First-principles data

CdSiPSb (I212121), on the lattice of CdSiPAs | r2SCAN | avg. NN distance rNN: 2.348 Å | average nearest-neighbor distance at the 4-coordinate Sb site: 2.567 Å
cubic CaCu5 (F-43m), using the LaCu5 cell parameters | r2SCAN | avg. NN distance rNN: 2.653 Å | average nearest-neighbor distance at the 16-coordinate Ca site: 2.996 Å
orthorhombic AlAuTiZn (Pmmm), using the TiAuZnGa cell parameters | r2SCAN | avg. NN distance rNN: 2.759 Å | average nearest-neighbor distance at the 12-coordinate Al site: 2.808 Å
hexagonal AsLa2Pd2Sn (P-6m2), using the La2Pd2GeAs cell parameters | r2SCAN | avg. NN distance rNN: 2.743 Å | average nearest-neighbor distance at the 3-coordinate Sn site: 2.522 Å
CaCd3 (Pm-3m), on the lattice of CaIn3 | PBEsol | avg. NN distance rNN: 3.278 Å | average nearest-neighbor distance at the 12-coordinate Cd site: 3.278 Å
tetragonal GaInSe2 (I4/mcm), using the InGaTe2 cell parameters | r2SCAN | avg. NN distance rNN: 2.707 Å | average nearest-neighbor distance at the 2-coordinate Se site: 2.478 Å
r-BN, +1.5% biaxial (0001) strain at constant perpendicular cell length | r2SCAN+rVV10 | avg. NN distance rNN: 1.466 Å | minimum first-shell coordination distance d_min of B: 1.466 Å | longest B bond length in the first coordination shell: 1.466 Å
hexagonal PSbTi2 (P6_3/mmc), using the Zr2SbP cell parameters | r2SCAN | avg. NN distance rNN: 2.682 Å | average nearest-neighbor distance at the 3-coordinate Ti site: 2.576 Å
Cs2TiBr5I (I4mm), +1% biaxial strain in the (110) plane, other dimensions held | r2SCAN | avg. NN distance rNN: 2.859 Å | minimum first-shell coordination distance d_min of Cs: 3.907 Å | longest Cs bond length in the first coordination shell: 3.930 Å
rhombohedral BaCuIrNi (R3m), +1.6% biaxial (0001) strain at constant perpendicular cell length | r2SCAN | avg. NN distance rNN: 2.603 Å | minimum first-shell coordination distance d_min of Ni: 2.491 Å | longest Ni bond length in the first coordination shell: 2.535 Å
hexagonal Rh3Sn (P6_3/mmc), using the Ni3Sn cell parameters | r2SCAN | avg. NN distance rNN: 2.585 Å | average nearest-neighbor distance at the 12-coordinate Rh site: 2.605 Å
Ge3Si2 (R-3m), +4.5% biaxial strain in the (0001) plane, other dimensions held | r2SCAN | avg. NN distance rNN: 2.442 Å | minimum first-shell coordination distance d_min of Ge: 2.425 Å | longest Ge bond length in the first coordination shell: 2.513 Å
trigonal S2Se2Sn3Te2 (P3m1), using the Pt3S2Se2Te2 cell parameters | r2SCAN+D3(BJ) | avg. NN distance rNN: 2.648 Å | average nearest-neighbor distance at the 6-coordinate Sn site: 2.673 Å
sphalerite (SZn), -3% strain along [001], no Poisson relaxation | r2SCAN | avg. NN distance rNN: 2.309 Å | minimum first-shell coordination distance d_min of Zn: 2.309 Å | longest Zn bond length in the first coordination shell: 2.309 Å
trigonal AcCuO6Te (P312), +1.2% shear deformation between [11-20] and [0001] | HSE06 | avg. NN distance rNN: 1.990 Å | minimum first-shell coordination distance d_min of O: 1.917 Å | longest O bond length in the first coordination shell: 1.984 Å
3R-MoS2 (R3m), +2% strain along [1-100], no Poisson relaxation | HSE06+D3 | avg. NN distance rNN: 2.384 Å | minimum first-shell coordination distance d_min of Mo: 2.384 Å | longest Mo bond length in the first coordination shell: 2.398 Å